First-principles data

r2SCAN with HSE06 band edges predicts that a vacancy on the oxygen sublattice in orthorhombic UO2Cl2 (Pnma) (equilibrated with the material's decomposition phases, lattice site 4c (0.3, 0.25, 0.94)) (remark: further charges may be stable) has a formation energy (charge +2, Fermi level at VBM) of -1.11 eV, a formation energy (charge +1, Fermi level at VBM) of -0.63 eV and a formation energy (charge 0, Fermi level at VBM) of 1.14 eV. r2SCAN with HSE06 band edges gives K on Ba's site in BaAl(BO3)F2 (P-62c) (in the growth that favours it most) (remark: further charges may be stable) a formation energy with the Fermi level at midgap of -0.47 eV. r2SCAN+rVV10 gives tetragonal GaInAg2Te4(001) surface (I-42m) (terminated by a half layer of Ag over 2 Te, from the bulk band edges) an E_vac − E_CBM of 4.52 eV. DFT-r2SCAN predicts that orthorhombic BiMg5Y6(100) surface (Immm) (terminated by BiMg5Y6 over BiMg5Y6) has a workfunction of 3.69 eV. DFT-r2SCAN predicts that orthorhombic Sn3Sc(110) surface (Cmcm) (terminated by Sc over Sn) has a workfunction of 3.78 eV. DD-RSH-CAM predicts that F vacancy in SnNbF7 (P21/m) (site 2e at 0.38 0.25 0.42) (remark: By its imaginary polar vibration the perfect crystal would distort at 0 K, and these numbers are for the undistorted form) has an E(1+/0) - E_VBM of 3.59 eV, an E_CBM - E(1+/0) of 2.38 eV, an E(0/1−) - E_VBM of 5.66 eV and an E_CBM - E(0/1−) of 0.30 eV. r2SCAN+rVV10 predicts that hexagonal Ho5Sb3(10-10) surface (P6_3/mcm) (terminated by Sb over Ho) has a surface energy γ of 1.15 J m⁻². DFT-HSE06 gives migration of the hafnium interstitial in zinc-blende GaP (q=+4) a barrier to long-range migration in 3D of 2.40 eV. r2SCAN with HSE06 band edges gives an arsenic interstitial in chalcopyrite CdSiAs2 (under the most favorable growth conditions for the defect) a formation energy (charge +3, Fermi level at VBM) of 2.44 eV, a formation energy (charge +2, Fermi level at VBM) of 2.21 eV, a formation energy (charge +1, Fermi level at VBM) of 2.06 eV, a formation energy (charge 0, Fermi level at VBM) of 2.89 eV, a formation energy (charge -1, Fermi level at VBM) of 3.93 eV and a formation energy (charge -2, Fermi level at VBM) of 6.29 eV. DFT-r2SCAN gives cubic IrBaP(111) surface (P2_13) (terminated by Ba over P) a workfunction of 2.87 eV. DFT-HSE06 gives monoclinic RuSrO3(110) surface (Cm) (terminated by Sr over O and Sr, from the bulk band edges) an E_vac − E_CBM of 2.15 eV. r2SCAN with HSE06 band edges predicts that a vacancy on the samarium sublattice in tetragonal Ti2Sm2O5S2 (I4/mmm) (remark: further charges may be stable; 4f levels left out) has an E(1+/3−) - E_VBM of 0.85 eV and an E_CBM - E(1+/3−) of 1.13 eV. DFT-HSE06 gives monoclinic C6H7BrN2O3Pb(001) surface (P2_1/c) (terminated by H over 2 H (out of H2N), N (out of H2N), C and C, from the bulk band edges) an E_vac − E_CBM of 3.15 eV. DFT-HSE06 gives a randomly mixed alloy of Ti0.25Hf0.75O2 (P2_1/c) a calculated SOC-corrected band gap of 4.41 eV. DFT-HSE06 predicts that monoclinic Nb2Sn2O7(001) surface (C2/m) (terminated by a half layer of Sn over O, from the bulk band edges) has an E_vac − E_CBM of 2.57 eV. r2SCAN+rVV10 gives monoclinic Zn2Cd2TeSe3(11-1) surface (C2) (terminated by ZnSe over CdSe, from the bulk band edges) an E_vac − E_CBM of 4.48 eV. DFT-r2SCAN gives hexagonal Ni5Yb(0001) surface (P6/mmm) (terminated by 3 Ni over YbNi2) a workfunction of 4.68 eV. DFT-r2SCAN gives orthorhombic Nb3Sc2Ge4(100) surface (Pnma) (terminated by 3 Ge over 3 Nb) a half the trace of the surface stress tensor (tensile positive) of 0.2 N/m. DFT-HSE06 predicts that monoclinic AlCl3(010) surface (C2/m) (terminated by 2 Cl over Al, from the bulk band edges) has an E_vac − E_CBM of 3.34 eV. r2SCAN with HSE06 band edges predicts that a nitrogen interstitial in rhombohedral CdCN2 (R-3m) has a zero-phonon line (ZPL) for hole capture at q = -1 of 1.94 eV, an E_rel (h⁺ capture at q = -1) of 1.09 eV, an average phonon energy for hole capture in charge state -1 of 82 meV, a classical barrier for nonradiative hole capture in charge state -1 of 0.17 eV, a peak emission energy E_em for hole capture at charge -1 (if radiative) of 0.86 eV and a photoluminescence linewidth at 300 K for recombination of a valence-band hole with the defect in charge state -1 of 0.73 eV. PBE0 predicts that indium-site magnesium adjacent to indium-site silicon in cubic In2O3 has an E(1+/0) - E_VBM of 1.37 eV. DFT-r2SCAN gives the (100) surface of Pd21Ge8 (I41/a) (ending in PdGe over 2 Pd) a workfunction of 4.74 eV. r2SCAN+U gives monoclinic CrP3O9(001) surface (P2_1/c) (terminated by O (out of 3 O) over CrO (out of CrO3), O, O, P, P, a half layer of O, O, O (out of CrO2), 2 O (out of 3 O) and P, from the bulk band edges) a VBM depth below vacuum of 7.26 eV. DFT-r2SCAN gives orthorhombic Cu2Ti(100) surface (Cmcm) (terminated by Cu over Ti) a workfunction of 4.80 eV.